DFT results

Q: What does r2SCAN meta-GGA give for the recoil ejection of Hf(OH) from the surface of amorphous HfO2 surface with 6.7 OH per square nanometre (kick along the outward normal to the group Hf(OH) as a whole, which has 5 Hf-O bonds to the surface and whose Hf lies 3.64 Å below the highest atom, 1.19 nm² cell at 0 K) (remark: a learned potential made the glass)?
A: The mean length of its Hf-O bonds to the surface before the kick is 2.13 Å, the intra-group Hf-O bond length in the unkicked structure is 1.99 Å, the intra-group O-H bond length in the unkicked structure is 0.97 Å, the net Bader (AIM) charge on the group in the pre-recoil state is 1.96 e, the Bader charge on the kicked Hf atom before the kick is 2.62 e and the pre-recoil average Bader net charge of the oxygen atoms bonded to it is -1.31 e.